Calculated properties

Q: What does HSE06 hybrid DFT give for the (100) surface of BaNb2O6 (Pbam) (9.1 Å film)?
A: The mean distance to the nearest neighbour is 1.967 Å, the distance between the film's outermost nuclei is 8.297 Å and the shortest distance between two atoms is 1.787 Å.

Task: estimate the r2SCAN+rVV10 result for a 2D sheet of orthorhombic WTaSe$_4$ (Pmma) (1L nanosheet).
Answer: mean distance to the nearest neighbour 2.547 Å, height between the outermost atoms 3.364 Å, lattice constant a 3.385 Å and lattice constant b 5.868 Å

Task: estimate the r2SCAN meta-GGA result for the (001) surface of ReCr2O6 (P42/mnm) (9.0 Å film).
Answer: mean distance to the nearest neighbour 1.878 Å, distance between the film's outermost nuclei 7.303 Å and shortest distance between two atoms 1.850 Å

Q: What does r2SCAN meta-GGA give for the (110) surface plane of cubic GaAuZr (F$\bar{4}$3m) (film thickness 17.6 Å)?
A: The mean distance to the nearest neighbour is 2.680 Å, the distance between the film's outermost nuclei is 15.54 Å and the shortest distance between two atoms is 2.606 Å.

Q: What does r2SCAN meta-GGA give for the (100) surface plane of tetragonal B$_3$N$_2$P (I$\bar{4}$m2) (film thickness 8.3 Å)?
A: The mean distance to the nearest neighbour is 1.603 Å, the distance between the film's outermost nuclei is 7.599 Å and the shortest distance between two atoms is 1.502 Å.

Task: estimate the HSE06 hybrid DFT result for the (100) surface plane of orthorhombic PdRbCsS$_2$ (Imm2) (film thickness 11.0 Å).
Answer: mean distance to the nearest neighbour 2.693 Å, distance between the film's outermost nuclei 10.13 Å and shortest distance between two atoms 2.079 Å

Task: estimate the r2SCAN meta-GGA result for the (10$\bar{1}$1) surface plane of trigonal AgCo$_2$ (P$\bar{3}$m1) (film thickness 4.5 Å).
Answer: mean distance to the nearest neighbour 2.440 Å, distance between the film's outermost nuclei 2.915 Å and shortest distance between two atoms 2.319 Å

Task: estimate the r2SCAN meta-GGA result for the (101) surface plane of tetragonal Co$_5$GeSi$_4$ (P4/m) (film thickness 9.7 Å).
Answer: mean distance to the nearest neighbour 2.282 Å, distance between the film's outermost nuclei 9.177 Å and shortest distance between two atoms 2.188 Å

Q: What does r2SCAN meta-GGA give for the (10$\bar{1}$0) surface plane of hexagonal Ir$_3$VCa$_2$ (P6$_3$/mmc) (film thickness 14.2 Å)?
A: The mean distance to the nearest neighbour is 2.660 Å, the distance between the film's outermost nuclei is 13.20 Å and the shortest distance between two atoms is 2.472 Å.

Task: estimate the r2SCAN meta-GGA result for the (11$\bar{2}$0) surface plane of trigonal SnPdAuAg (P3m1) (film thickness 6.2 Å).
Answer: mean distance to the nearest neighbour 2.637 Å, distance between the film's outermost nuclei 5.268 Å and shortest distance between two atoms 2.559 Å

Task: estimate the r2SCAN meta-GGA result for the (101) surface of NiSi (P4/mmm) (10.1 Å film).
Answer: mean distance to the nearest neighbour 2.399 Å, distance between the film's outermost nuclei 8.259 Å and shortest distance between two atoms 2.357 Å

Q: What does HSE06 hybrid DFT give for the (110) surface plane of tetragonal GaInAs$_2$ (I$\bar{4}$2d) (film thickness 10.4 Å)?
A: The mean distance to the nearest neighbour is 2.495 Å, the distance between the film's outermost nuclei is 9.015 Å and the shortest distance between two atoms is 2.422 Å.

Task: estimate the r2SCAN meta-GGA result for the (100) surface plane of rutile VO$_2$ (film thickness 6.8 Å).
Answer: mean distance to the nearest neighbour 1.831 Å, distance between the film's outermost nuclei 6.455 Å and shortest distance between two atoms 1.773 Å

Q: What does DFT (PBEsol) give for a (010) film of FeCo2B (about 10 Å thick, with Pd for the outermost Co)?
A: The mean distance to the nearest neighbour is 2.037 Å, the height between the outermost atoms is 9.298 Å and the distance from a replaced site to the nearest atom of the rest of the film is 2.094 Å.

Task: estimate the r2SCAN meta-GGA result for the (110) surface plane of L21 InPd$_2$Ti (film thickness 4.5 Å).
Answer: mean distance to the nearest neighbour 2.587 Å, distance between the film's outermost nuclei 2.733 Å and shortest distance between two atoms 2.500 Å

Task: estimate the r2SCAN meta-GGA result for the (001) surface plane of orthorhombic AlCu$_5$Ni$_6$ (Immm) (film thickness 5.3 Å).
Answer: mean distance to the nearest neighbour 2.431 Å, distance between the film's outermost nuclei 3.644 Å and shortest distance between two atoms 2.394 Å